Computed values

Q: What does PBEsol on HSE06 geometries give for Sn on Si's site next to interstitial Cu in alpha-quartz SiO2 (P3221) (charge +2, spin 1/2, about C1 symmetry, nucleus: Sn with 4 O at 1.86 to 2.00 Å, part of the defect, 2.98 Å from the atom with the most spin) (remark: the isotropic part lacks core polarization)?
A: The ¹¹⁹Sn isotropic hyperfine parameter is 52.0 MHz and the anisotropic ¹¹⁹Sn hyperfine coupling constant b (A∥ = a + 2b) is -2.85 MHz.

Q: What does r²SCAN on HSE06 geometries give for O on N's site next to Si on N's site in beta-Si3N4 (P63/m) (charge -1, spin 1/2, on the N site with 3 Si at a mean 1.74 Å and the N site with 3 Si at a mean 1.74 Å, about C1 symmetry, nucleus: Si with 3 N at 1.75 to 1.76 Å and 1 Si at 2.19 Å, 2.86 Å from the atom with the most spin)?
A: The N↑ − N↓ in the atom's Voronoi cell is 0.013 electrons.

Q: What does PBEsol on HSE06 geometries give for B at a substitutional site paired with Sn at a substitutional site (BC–SnC) in diamond (carbon) (charge 0, spin 1/2, about C3v symmetry, nucleus: Sn with 6 C at 1.89 to 2.56 Å and 1 B at 1.94 Å, part of the defect, 1.94 Å from the atom with the most spin)?
A: The N↑ − N↓ in the atom's Voronoi cell is 0.146 electrons.

Task: estimate the r2SCAN result for a Zn atom (neighbours O at 1.90, 1.96, 1.96 and 2.01 Å; nearest metal Zn at 2.59 Å; 3.76 Å from the defect) at an O vacancy (charge +2; the missing O was bonded to 1 Ga and 2 Zn; nearest metals Ga at 2.4 Å, Zn at 2.7 Å, Zn at 2.7 Å, Zn at 2.7 Å and Zn at 2.8 Å) in a-Ga-Zn-O (cation ratio Ga:Zn = 1:5) (remark: such values missed their lab check; a learned potential made the glass; the sign means little, as η is near 1).
Answer: ⁶⁷Zn quadrupole coupling constant (C_Q) -17.0 MHz and electric-field-gradient (EFG) asymmetry η 0.88

Task: estimate the rev-vdW-DF2 result for S in place of one Mo atom 1.2 Å below the Si-terminated hexagonal MoSi2(10-11) surface (S relaxes off the site) (remark: this method missed its lab check on pure metals).
Answer: ΔE for host + H$_{2}$S(g) → host with S replacing one Mo + H$_{2}$(g) + Mo(s) 0.70 eV and segregation energy ΔE$_{seg}$ referenced to a like site 4.6 Å beneath the surface (negative values favour this site) -3.00 eV

Q: What does PBE0-D3(BJ)/SMD//B3LYP-D4 give for the aqueous oxidation of the Si-H bond of Si(OSiH3)(SiH3)2-H (a cluster model of silicon's native oxide) by peracetic acid with HF (3 further explicit waters, etchant at 1 mol/L, its parts already together, multistep oxidation) (remark: this method missed its lab check)?
A: The G$_{rel}$ of the reactant complex (RC) at 25 °C, with the infinitely separated reactants set to zero is 28.4 kJ/mol, the first transition-state Gibbs energy referenced to infinitely separated reactants (silicon–oxygen bond formation and 3 hydrogen transfers, 25 °C) is 76.3 kJ/mol, the G$_{rel}$ of the intermediate (adduct, 25 °C, separated reactants as reference) is 68.6 kJ/mol, the free-energy barrier height of TS2 vs. free reactants (H–O made, Si–H and O–O broken, 3 H transferred), 25 °C is 93.5 kJ/mol and the Gibbs free energy of the product complex relative to the separated reactants at 25 °C is -421.2 kJ/mol.

Q: What does harmonic transition-state theory on optB88-vdW//rev-vdW-DF2 give for the reaction Al(N(CH3)2)(acac)* → Al(acac)* + N(CH3)2* on Al-terminated NiAl(100) (acac: acetylacetonate) (remark: the same calculation in rev-vdW-DF2 missed its lab check on barriers)?
A: The log₁₀ of the forward rate constant k$_{f}$ (s⁻¹) at 200 °C is 2.8, the log₁₀ of the forward rate constant k$_{f}$ (s⁻¹) at 300 °C is 4.5, the log₁₀ of the forward rate constant k$_{f}$ (s⁻¹) at 400 °C is 5.7 and the log₁₀(k_−1/s⁻¹), reverse step, per site with θ = 1 for each reacting adsorbate, T = 300 °C is 8.2.

Q: What does PBE0-D3(BJ) on r²SCAN+rVV10 geometries give for the reaction Sn-O + H2 → Sn-H + H-O of one molecule with one Sn-O bond in SnO$_{2}$ (amorphous) (at the bond with the lowest-energy activated complex found) (remark: barely checked against measurements; a learned potential made the glass; probably about 0.2 eV too low, to judge by coupled cluster on molecules; the search is unsure in glasses with a metal; reducing the cations instead may be far more favourable; the attacked bond doesn't fully break; the H passes by way of another atom)?
A: The energy barrier relative to the most stable pre-reaction complex at the bond is 0.17 eV.

Task: estimate the PBEsol on HSE06 geometries result for Zr-site Ge paired with a vacancy on the O sublattice (GeZr–VO) in m-zirconia (charge +1, spin 1/2, on the O site with 3 Zr at a mean 2.09 Å, about C1 symmetry, nucleus: O with 3 Zr at 2.10 to 2.20 Å, 2.45 Å from the atom with the most spin) (remark: this charge is never the stable one; the sign means little, as η is near 1).
Answer: eQV_zz/h at the ¹⁷O nucleus 0.33 MHz

Q: What does r²SCAN+rVV10 give for a Hf atom (in C11H24HfN3; bonded to 3 N and 5 C, and to O of the surface) of reacted HfCp(NMe2)3 (turned into C11H24HfN3 (with H from the slab, on Hf and O)) on hydroxylated monoclinic HfO2(001), with 7.6 bridging OH per nm² (coverage 0.95 per nm²) (remark: other products may be lower)?
A: The d$_{min}$(Hf–N) is 2.16 Å, the max. Hf-N bond distance is 2.31 Å, the d$_{min}$(Hf–C) is 2.61 Å, the max. Hf-C bond distance is 2.68 Å, the bond length between adsorbate Hf and surface O is 2.09 Å and the vertical distance above the highest heavy atom of the adsorbate-free surface is 2.1 Å.

Task: estimate the transition-state theory with Eckart tunneling on PW6B95-D3(BJ)//ωB97X-D3(BJ) result for the exchange reaction SiF$_{4}$(g) + TiCl$_{4}$(g) → SiClF$_{3}$(g) + TiCl$_{3}$F(g) (remark: not checked against measurements).
Answer: log10 k at 100 °C (high-pressure limit, k in cm³ molecule⁻¹ s⁻¹) -26.6, log10 k at 200 °C (high-pressure limit, k in cm³ molecule⁻¹ s⁻¹) -23.9, log10 k at 300 °C (high-pressure limit, k in cm³ molecule⁻¹ s⁻¹) -22.1 and log10 k at 400 °C (high-pressure limit, k in cm³ molecule⁻¹ s⁻¹) -20.9

Task: estimate the binary-encounter-Bethe (BEB) theory on G0W0 levels//ωB97X-D3(BJ) result for gaseous TiCpMe2 (name: (cyclopentadienyl)dimethyltitanium) (remark: not checked against measurements).
Answer: maximum total ionisation cross section by electron impact 23.3 Å² and electron energy E$_{max}$ at peak ionization cross section 71 eV